Within PET-OMAD-S (machine-learned potential), a Sb atom occupying a S lattice site in TiPt2SSe5 (P3m1) (1 out of 4) (remark: doubtful: it includes the strain energy of another functional's geometry) is found to have a substitution energy of 0.12 eV.
Sr2CdO3 (Immm) was studied in PBEsol, where its formation energy equals -2.22 eV/atom.
Within HSE12s, Ba2CaFeO6 (Fm-3m) is found to have a largest spin moment on one atom of 2.934 μB.
The neutral Si vacancy (site 2 of 5) in Ge4Si7C (R3) (24 atoms per supercell, pure elements as reference) was studied in MACE-MPA-0 (machine-learned potential), where its formation energy equals 1.82 eV.
A neutral Ag self-interstitial in ordered SrAg2In1.5Al0.5 (P-4m2) (30-atom host supercell) was studied in r²SCAN, where its density of states within about 0.4 eV of the Fermi level equals 0.443 states/eV per atom.
Within PBEsol, a neutral O vacancy (1-fold site) in a sheet of CoTeMoO6 (36-atom cell) (remark: not the ground state) is found to have a net spin moment of the cell of 10 μB and a largest spin moment on one atom of 2.429 μB.
Within PBEsol, the TiNbCN (001) surface (C2/m) (t_film = 15.5 Å) is found to have a work function of 3.20 eV.
A Ni atom occupying a Co lattice site in Ta2Co (I4/mcm) (1 out of 8) was studied in HSE06, where its substitution energy equals -0.56 eV.
Within AM05, a neutral N vacancy in Ti6Ga2N (P4/mmm) (36-atom cell) is found to have a density of states within about 0.4 eV of the Fermi level of 1.116 states/eV per atom.
the KAuSe (010) surface (Cmcm) (t_film = 4.1 Å) was studied in HSE06, where its calculated smallest direct gap equals 2.686 eV.
Within MS1, a neutral O self-interstitial in ScZn2SbO6 (R3) (40 atoms per supercell, pure elements as reference) (remark: doubtful: it includes the strain energy of another functional's geometry) is found to have a formation energy of 1.90 eV.
Within PBEsol+U, Zn substituting for In in AgCuInGaSe4 (I-4) (1 in 4) is found to have a calculated widest gap near the Fermi level of 0.337 eV and a calculated gap between filled and empty levels of 0.000 eV.
Within r²SCAN, a neutral Ti-on-In antisite defect in Ti3In (Pm-3n) (32-atom host supercell) is found to have a mean outward shift of the defect site's first shell of neighbours of -0.088 Å and a largest shift of a host atom of 0.108 Å.
the Ti4Ru5Al (101) surface (P4/mmm) (t_film = 6.0 Å) was studied in SevenNet-0 (machine-learned potential), where its surface energy equals 2.38 J/m2.
Within LDA, a Pb atom occupying a Sn lattice site in TaSnS3Se (P3m1) (1 out of 4) is found to have a density of states within about 0.4 eV of the Fermi level of 0.302 states/eV per atom.
the Y5Ru4Ni (110) surface (P4/mmm) (t_film = 9.5 Å) was studied in HISS (remark: doubtful: it includes the strain energy of another functional's geometry), where its surface energy equals 1.76 J/m2.